Compound; Case; Functional; Bader charge of the reacting Ru atom at the transition state [e]; Bader charge of the reacting C atom at the transition state [e]; Bader charge of the reacting H atom at the transition state [e]
bare Ru(0001); "reaction Al(iBu)3 → C12H26Al* + H* (by C-H scission; Al(iBu)3 = triisobutylaluminium), 1.57 nm² cell"; r2SCAN+rVV10; 0.07; -0.08; -0.05